Calculated properties

α-quartz silica (P3$_{2}$21, no. 154), Y$_{Si}$ center, charge +1, spin 1, about C1 symmetry, nucleus: O with 1 Si at 1.66 Å, with the most spin by r2SCAN on HSE06 geometries (remark: a lower, rearranged state exists; in a test radical the isotropic part was over 25% off the all-electron value) => ¹⁷O hyperfine coupling (A$_{xx}$ + A$_{yy}$ + A$_{zz}$)/3 -55.0 MHz, ¹⁷O axial hyperfine parameter b with A∥ = a + 2b -64.1 MHz
monoclinic hafnium oxide (P2$_{1}$/c, no. 14), Fe$_{Hf}$ center, charge -1, spin 5/2, about C1 symmetry, nucleus: O with 3 Hf at 2.11 to 2.23 Å and 1 Fe at 2.20 Å, 2.2 Å from the atom with the most spin by PBEsol on HSE06 geometries => ¹⁷O hyperfine coupling (A$_{xx}$ + A$_{yy}$ + A$_{zz}$)/3 -7.77 MHz, ¹⁷O axial hyperfine parameter b with A∥ = a + 2b -2.78 MHz, nuclear quadrupole coupling constant of ¹⁷O -1.04 MHz, net unpaired spin inside the atomic Voronoi polyhedron 0.093 electrons